- gallium nitride, interstitial N next to interstitial N, charge +1, spin 1/2, about C1 symmetry, nucleus: Ga with 4 N at 1.93 to 1.95 Å, 2.85 Å from the atom with the most spin: r2SCAN on HSE06 geometries e²qQ/h for ⁶⁹Ga 15.3 MHz, net unpaired spin inside the atomic Voronoi polyhedron 0.013 electrons